Relaxed structures from a DFT study of an Al vacancy near the interface of Si3N4 on the polar faces of Al0.25Ga0.75N

They can include metastable forms and reference structures, such as a clean host or a free molecule. Learned potentials proposed many of the starting structures, and made any amorphous part.

A periodic cell (Al39Ga110H42N292Si100, charge -2, net moment 1 μB), relaxed in HSE06:
583
Lattice="11.0371 11.4701 0 -11.9201 11.4701 0 -0.3003 -0.2072 23.7841" pbc="T T T"
H -4.171 10.317 0.024
H 7.314 10.293 0.022
N 0.035 6.632 0.504
N -1.713 12.668 0.474
N 9.758 12.671 0.468
N -0.4 18.104 0.534
N -2.306 4.41 0.674
N -2.746 15.883 0.679
N -5.819 16.482 0.741
N 0.744 3.526 0.824
N 2.135 8.921 0.807
N -0.908 9.679 0.837
N -7.168 11.079 0.77
N 4.311 11.085 0.769
N -4.918 13.446 0.795
N 6.554 13.451 0.797
N -8.065 14.188 0.82
N 3.393 14.188 0.832
N 0.313 14.995 0.837
N 5.649 16.498 0.766
N -1.351 21.154 0.834
N 3.122 5.813 0.9
N -3.167 7.371 0.922
N -6.231 8.043 0.919
N 5.247 8.07 0.86
N -3.618 18.84 0.932
N 1.686 20.374 0.852
N -3.999 10.418 1.012
N 7.479 10.416 1.008
N -10.274 11.895 0.959
N 1.202 11.89 0.957
N 2.66 17.28 0.964
Ga 8.308 13.967 1.246
Ga 1.818 7.046 1.299
Ga -1.325 7.851 1.341
Al -2.219 10.967 1.327
Al 9.256 10.97 1.328
Ga -3.178 13.974 1.255
Ga -1.788 19.332 1.344
Al 0.417 1.693 1.371
Ga -0.512 4.867 1.393
Ga -3.638 5.572 1.446
Al -10.634 10.202 1.433
Al 0.853 10.188 1.424
Ga -5.377 11.748 1.431
Ga 6.109 11.74 1.423
Ga 2.929 12.362 1.441
Al -0.03 13.149 1.36
Ga -6.228 14.667 1.405
Ga 5.252 14.659 1.4
Ga -0.973 16.344 1.399
Ga 1.347 18.526 1.38
Ga 2.613 4.132 1.539
Al 4.775 6.288 1.489
Ga -4.485 8.63 1.549
Ga -7.574 9.338 1.501
Ga 3.911 9.32 1.49
Ga -8.552 12.392 1.459
Ga 2.14 15.568 1.461
Ga -4.108 17.042 1.468
Al 4.324 17.741 1.458
Ga 6.968 8.619 1.566
N 1.489 7.343 3.211
N -2.241 10.932 3.242
N 9.23 10.937 3.24
N 0.32 1.72 3.275
N -0.527 4.835 3.305
N 5.123 6.423 3.253
N -1.394 7.841 3.301
N 0.867 10.094 3.335
N -0.076 13.229 3.276
N -3.113 13.975 3.258
N 8.343 13.984 3.255
N -0.931 16.312 3.31
N -1.81 19.31 3.3
N 0.424 21.543 3.336
N 2.519 3.845 3.354
N -3.655 5.545 3.369
N -7.574 9.307 3.424
N 3.913 9.331 3.416
N -5.381 11.668 3.377
N 6.092 11.685 3.372
N -8.404 12.387 3.394
N 3.06 12.428 3.387
N -6.241 14.784 3.356
N 5.222 14.794 3.358
N 2.144 15.524 3.407
N -4.03 16.989 3.381
N 4.388 17.795 3.378
N 1.297 18.581 3.376
N -4.531 8.612 3.457
N 6.987 8.661 3.468
Ga -0.922 9.639 3.935
Ga -10.226 11.932 3.91
Ga 1.252 11.927 3.921
Ga -1.816 12.708 3.945
Ga 9.65 12.703 3.948
Ga -4.925 13.49 3.931
Ga 6.559 13.484 3.93
Al 2.603 17.3 3.922
Ga -1.371 21.119 3.931
Ga 0.827 3.5 3.962
Ga -2.272 4.279 3.953
Ga -0.065 6.57 4.013
Ga -3.155 7.34 3.983
Al 5.242 8.048 3.999
Al -6.261 8.075 4.017
Al 2.175 8.895 4.019
Ga -4.019 10.434 3.973
Ga 7.468 10.445 3.977
Ga -7.125 11.134 4.04
Ga 4.359 11.138 4.035
Ga -8.031 14.249 3.982
Ga 3.469 14.224 3.991
Ga 0.372 14.992 3.967
Ga -2.694 15.747 3.958
Al 5.65 16.524 3.977
Al -5.837 16.551 3.952
Ga -0.474 18.079 3.993
Ga -3.603 18.803 3.971
Al 1.7 20.327 3.998
N -1.386 1.223 5.905
N 0.762 3.532 5.928
N -2.228 4.299 5.907
N -0.038 6.558 5.95
N -3.146 7.359 5.92
N -6.284 8.124 5.899
N 5.203 8.138 5.893
N -9.31 8.849 5.903
N 2.167 8.86 5.907
N -0.939 9.649 5.888
N -4.05 10.451 5.927
N 7.428 10.462 5.934
N -10.223 11.928 5.894
N 1.257 11.935 5.896
N -1.816 12.694 5.9
N -4.924 13.424 5.907
N 6.547 13.43 5.907
N -8.016 14.21 5.937
N 3.458 14.22 5.935
N 0.341 15.014 5.924
N -2.654 15.762 5.912
N -5.802 16.508 5.856
N 5.667 16.511 5.864
N 2.561 17.312 5.852
N -0.468 18.026 5.946
N -3.58 18.828 5.917
N -1.382 21.12 5.887
N -7.101 11.12 5.995
N 4.373 11.13 5.99
N 2.981 5.856 6.106
Ga -2.712 2.497 6.515
Ga 2.578 4.081 6.481
Al -0.483 4.795 6.527
Ga -3.6 5.555 6.5
Ga -6.702 6.318 6.516
Ga 4.743 6.309 6.474
Al 1.736 7.082 6.518
Ga -1.362 7.869 6.536
Ga -4.501 8.644 6.507
Ga 6.972 8.639 6.495
Al -7.581 9.364 6.524
Al 3.906 9.351 6.523
Ga -10.644 10.151 6.542
Ga -2.262 10.914 6.544
Ga 9.212 10.915 6.547
Al -5.37 11.685 6.531
Al 6.11 11.681 6.534
Ga -3.157 13.967 6.513
Ga -6.257 14.739 6.52
Ga 5.231 14.727 6.535
Ga 2.132 15.52 6.523
Al -0.933 16.27 6.526
Ga -4.054 17.023 6.486
Al 1.282 18.564 6.49
Ga -1.81 19.341 6.529
Ga 0.39 1.742 6.553
Ga 0.839 10.144 6.55
Ga -8.462 12.443 6.555
Ga 3.018 12.43 6.563
Ga -0.053 13.208 6.558
N -0.491 4.792 8.43
N -3.653 5.553 8.439
N 1.689 7.133 8.425
N -7.555 9.323 8.418
N 3.923 9.332 8.421
N -5.38 11.684 8.44
N 6.096 11.688 8.442
N -0.922 16.26 8.425
N -4.083 17.021 8.433
N 1.287 18.563 8.383
N 0.414 1.692 8.534
N -2.722 2.502 8.461
N 2.603 3.979 8.502
N -6.651 6.313 8.479
N 4.856 6.323 8.496
N -1.384 7.914 8.481
N -4.536 8.626 8.454
N 6.952 8.63 8.451
N -10.631 10.188 8.523
N 0.843 10.203 8.526
N -2.266 10.915 8.499
N 9.213 10.913 8.503
N -8.494 12.461 8.529
N 2.983 12.473 8.53
N -0.023 13.174 8.533
N -3.158 13.97 8.46
N -6.285 14.752 8.494
N 5.191 14.754 8.496
N 2.173 15.478 8.486
N -1.812 19.379 8.476
Ga -2.276 4.31 9.029
Ga 3.023 5.815 9.01
Ga -0.047 6.606 9.037
Ga -3.168 7.359 9.017
Al -6.256 8.088 9.029
Al 5.227 8.082 9.024
Ga -2.72 15.78 9.024
Al -5.813 16.507 9.043
Ga -0.48 18.074 9.023
Ga -3.609 18.826 9.008
Ga -1.387 1.234 9.106
Ga 0.852 3.512 9.126
Al -5.371 5.032 9.052
Ga -9.324 8.857 9.106
Ga 2.151 8.866 9.119
Ga -4.051 10.409 9.083
Ga 7.428 10.405 9.081
Ga -7.168 11.133 9.058
Ga 4.312 11.13 9.062
Ga -1.831 12.706 9.108
Ga -4.942 13.473 9.085
Ga 6.542 13.468 9.091
Al -8.025 14.228 9.095
Al 3.458 14.227 9.102
Ga 0.404 14.987 9.13
Ga 2.581 17.285 9.089
Ga -0.918 9.693 9.188
Al -10.2 11.924 9.163
Al 1.277 11.928 9.168
Ga -1.359 21.161 9.185
N -5.352 5 10.948
N -3.14 7.38 10.928
N -6.268 8.082 10.919
N 5.213 8.093 10.921
N -5.786 16.467 10.946
N -3.576 18.85 10.924
N -2.287 4.312 10.957
N 2.961 5.844 11.01
N -0.029 6.64 10.963
N -4.047 10.408 11.05
N -7.211 11.043 11.005
N 4.265 11.05 11.007
N -8.013 14.229 11.005
N 3.461 14.236 11.005
N -2.722 15.782 10.953
N 2.523 17.312 11.039
N -0.459 18.111 10.95
N -1.412 1.294 11.055
N 0.814 3.494 11.136
N -9.301 8.805 11.078
N 2.177 8.815 11.09
N 7.431 10.411 11.05
N -10.23 11.921 11.095
N 1.247 11.925 11.095
N -1.849 12.764 11.055
N -4.878 13.447 11.063
N 6.596 13.45 11.066
N 0.38 14.968 11.13
N -0.922 9.754 11.214
N -1.362 21.223 11.211
Ga -0.511 4.861 11.525
Ga 4.774 6.269 11.53
Ga -0.953 16.336 11.522
Al 0.354 1.709 11.645
Al -2.692 2.577 11.576
Ga -3.617 5.618 11.581
Ga -6.697 6.27 11.557
Ga -1.384 7.899 11.605
Ga -4.497 8.594 11.564
Ga 6.982 8.593 11.56
Al -7.553 9.264 11.597
Al 3.927 9.266 11.599
Ga -5.454 11.637 11.587
Ga 6.025 11.635 11.59
Al -0.087 13.18 11.646
Al -3.134 14.048 11.573
Ga -6.249 14.699 11.619
Ga 5.228 14.698 11.626
Ga -4.061 17.088 11.576
Ga -1.825 19.369 11.599
Al 1.672 7.068 11.66
Ga -2.347 11.026 11.749
Ga 9.132 11.026 11.745
Ga -8.439 12.439 11.699
Ga 3.037 12.436 11.703
Al 1.226 18.542 11.674
Ga 2.606 4.067 11.756
Ga 2.162 15.528 11.78
Ga -10.537 10.118 11.86
Ga 0.942 10.118 11.866
H 0.228 1.498 13.224
H -0.203 12.986 13.226
H -8.182 12.59 13.29
H 3.278 12.598 13.289
N -2.54 2.945 13.385
N 5.005 6.103 13.441
N -5.825 11.487 13.422
N 5.653 11.494 13.425
N -2.977 14.415 13.382
N -0.688 5.199 13.456
N -3.407 5.766 13.499
N -6.473 6.102 13.457
N 1.384 7.157 13.543
N -1.498 7.813 13.498
N -4.507 8.273 13.453
N 6.975 8.275 13.451
N -1.125 16.669 13.453
N -3.844 17.237 13.495
N 0.945 18.624 13.549
N -1.935 19.281 13.495
N 2.944 4.279 13.647
N -7.428 8.685 13.555
N 4.051 8.687 13.556
N -6.353 14.608 13.73
N 5.127 14.609 13.735
N 2.505 15.748 13.659
N -9.91 9.829 13.816
N 1.568 9.834 13.82
N -2.903 11.476 13.81
N 8.574 11.476 13.81
H -0.022 4.535 13.876
Si -2.329 4.564 13.929
H -7.221 9.618 13.943
H 4.258 9.618 13.949
H -5.384 14.862 13.947
H 6.097 14.863 13.949
Si -2.769 16.035 13.925
H -0.461 16.004 13.874
Si -3.091 7.407 14.008
Si -5.997 7.612 14.041
Si 5.482 7.609 14.032
Si -3.531 18.878 14.004
Si -0.221 6.84 14.109
Si -0.663 18.309 14.112
Si -7.377 16.124 14.201
Si 4.104 16.121 14.216
H 0.447 2.647 14.299
Si 2.376 8.346 14.308
H 0.007 14.121 14.303
Si 1.935 19.815 14.313
H -2.164 10.983 14.359
H 9.314 10.983 14.359
Si -6.323 12.821 14.441
Si -4.527 11.197 14.488
Si 6.952 11.195 14.488
Si 5.163 12.822 14.451
Si -3.083 13.197 14.565
Si 8.397 13.195 14.566
N 0.553 3.386 15.004
N 0.111 14.859 15.009
Si 2.171 3.908 15.112
Si -10.585 10.602 15.11
Si 0.895 10.605 15.114
N -4.664 12.862 15.143
Si 1.729 15.377 15.125
N 6.817 12.861 15.151
N -10.397 12.273 15.375
N 1.083 12.277 15.383
N -0.807 10.655 15.535
N -1.25 22.122 15.532
N -2.278 4.314 15.596
N -2.717 15.788 15.594
N 5.682 7.656 15.747
N -3.024 7.855 15.715
N -8.557 14.215 15.697
N 2.923 14.216 15.708
N -3.462 19.325 15.713
N -1.38 1.838 15.765
N -5.798 7.657 15.753
N -4.897 10.183 15.786
N 6.583 10.182 15.787
N -7.266 11.944 15.764
N 4.215 11.948 15.77
N -1.822 13.31 15.765
N -0.395 6.791 15.863
N -7.229 16.311 15.936
N 4.252 16.309 15.948
N -0.834 18.261 15.865
Si -0.862 3.459 16.02
N -8.678 8.046 16.006
N 2.8 8.05 16.003
Si -1.306 14.931 16.023
Si -0.098 0.809 16.133
Si -0.541 12.282 16.137
Si -8.899 12.654 16.135
Si 2.58 12.655 16.144
H -2.434 5.106 16.204
N 1.937 5.256 16.244
H -2.88 16.579 16.201
Si -4.452 8.594 16.289
Si 7.027 8.591 16.286
N 1.498 16.726 16.253
Si -1.679 7.584 16.746
Si -7.113 7.934 16.745
Si 4.366 7.933 16.74
N -10.201 10.022 16.748
Si -2.12 19.055 16.747
N 1.279 10.026 16.752
Si -6.216 10.873 16.774
Si 5.265 10.87 16.776
Si -7.394 14.82 16.829
Si 4.085 14.82 16.842
H -5.513 13.531 16.917
H 5.964 13.531 16.922
Si 3.431 5.399 17.047
Si 0.484 5.753 17
Si 0.042 17.224 17.005
Si 2.99 16.87 17.056
Si -0.37 10.204 17.154
Si -0.813 21.672 17.151
Si -8.976 9.163 17.447
Si 2.505 9.162 17.444
N -7.244 9.581 17.372
N 4.237 9.58 17.372
N -0.415 4.216 17.461
N -0.856 15.687 17.465
N -6.241 13.835 17.567
N 5.241 13.836 17.578
H -4.668 6.053 17.689
H -5.109 17.529 17.692
N -1.188 8.919 17.786
N -9.339 12.831 17.777
N 2.145 12.834 17.788
N -1.627 20.388 17.788
N -0.148 0.317 17.858
N -2.08 6.434 17.941
N 4.046 6.707 17.944
N -0.59 11.79 17.861
N -2.52 17.905 17.942
N 3.488 4.011 18.048
N -4.407 8.777 18.003
N 7.075 8.775 18.001
N -5.09 11.599 18.029
N 6.397 11.598 18.03
N 3.605 18.178 17.951
N 3.047 15.482 18.059
H -9.897 12.097 18.183
H 1.589 12.097 18.194
N 0.599 6.753 18.431
N 0.158 18.221 18.438
H 8.303 13.615 18.517
Si -3.551 5.997 18.647
H -3.198 13.623 18.574
Si -3.992 17.468 18.649
Si -4.123 10.371 18.73
Si 7.363 10.367 18.728
Si -9.244 14.202 18.787
Si 2.228 14.207 18.799
Si -1.421 3.896 18.901
Si -1.861 15.367 18.903
N -1.829 2.214 18.97
Si -6.04 12.762 19.006
Si 5.456 12.758 19.008
N -2.269 13.686 18.977
N -3.127 4.434 19.197
Si -0.911 6.518 19.226
N -9.374 8.848 19.183
N 2.106 8.848 19.18
N -3.565 15.904 19.191
Si -1.355 17.989 19.228
Si -1.115 0.691 19.279
N -2.51 10.68 19.349
N 8.973 10.678 19.349
Si -1.559 12.16 19.279
Si -1.38 9.302 19.486
Si -1.817 20.773 19.489
Si -4.983 8.132 19.567
Si 6.499 8.131 19.567
Si 4.273 6.28 19.664
Si 3.827 17.754 19.672
N 1.314 3.033 19.822
Si 1.599 7.266 19.781
N -6.948 11.399 19.804
N 4.532 11.413 19.803
N 0.856 14.506 19.826
Si 1.156 18.739 19.788
N -0.544 4.981 19.921
N -8.075 13.752 19.939
N -0.99 16.454 19.929
N 3.371 13.769 19.977
N -6.495 16.377 20.004
N 4.975 16.38 20.023
N 2.561 5.864 20.114
N -3.989 6.865 20.094
N -6.589 7.93 20.118
N 4.891 7.931 20.112
N 2.117 17.336 20.125
N -4.423 18.338 20.097
N -1.592 7.779 20.164
N -4.842 9.758 20.169
N 6.636 9.76 20.166
N -5.516 13.957 20.213
N 5.951 13.961 20.221
N -2.026 19.249 20.169
Si -4.377 4.061 20.295
Si -4.811 15.526 20.291
N -0.031 9.894 20.429
Si -9.761 10.069 20.424
Si 1.715 10.067 20.419
N -9.783 11.795 20.352
N 1.692 11.794 20.356
N -0.47 21.365 20.436
Si 1.128 4.659 20.465
Si 0.679 16.133 20.471
Si 4.781 9.749 20.648
Si -8.149 12.203 20.65
Si -7.022 14.841 20.6
Si 4.449 14.843 20.613
Si -6.701 9.746 20.654
Si 3.326 12.205 20.653
Si 1.129 1.604 20.908
H -0.387 10.707 20.947
Si 0.683 13.073 20.908
H -0.827 22.18 20.949
N -0.489 0.939 20.993
N -0.933 12.405 20.999
Si -2.794 7.371 21.317
H 0.143 8.218 21.335
Si -3.231 18.848 21.322
H -0.295 19.693 21.349
N 0.686 7.358 21.381
N 0.25 18.834 21.398
N -8.343 9.891 21.519
N 3.139 9.899 21.511
Si -4.222 10.093 21.769
Si 7.26 10.1 21.766
N -4.138 4.324 22.031
N -3.546 11.744 22.027
N 7.931 11.752 22.012
N -4.569 15.791 22.021
N 0.765 4.827 22.168
N -1.945 6.024 22.194
N -3.288 8.74 22.169
N 8.199 8.751 22.165
N 5.528 10.161 22.243
N -7.417 15.116 22.244
N 0.327 16.3 22.182
N -2.377 17.502 22.211
N -5.952 10.152 22.25
H 7.128 12.297 22.342
N -7.852 12.416 22.32
N 3.624 12.416 22.327
N 4.062 15.117 22.267
Si -1.669 1.26 22.385
N 1.671 2.3 22.388
N -1.379 3.035 22.368
H -6.017 6.138 22.393
H 5.47 6.129 22.368
H -4.345 12.286 22.374
Si -2.108 12.723 22.39
N 1.225 13.771 22.393
N -1.81 14.503 22.383
Si -0.178 6.233 22.484
Si -0.614 17.711 22.501
Si -2.524 4.399 22.688
Si -2.968 15.875 22.695
Si -7.429 10.838 22.81
Si 4.053 10.835 22.809
Si -6.16 16.216 22.792
Si 5.32 16.219 22.798
Si 0.374 3.351 22.901
Si -8.494 13.889 22.902
Si 2.978 13.884 22.898
Si -0.077 14.82 22.9
H 4.981 7.949 23.629
H 1.921 8.741 23.574
H -1.251 9.453 23.599
H 1.453 20.158 23.616
H -1.697 20.932 23.596
H -3.52 7.323 23.697
H -6.501 7.887 23.684
H -3.984 18.785 23.708
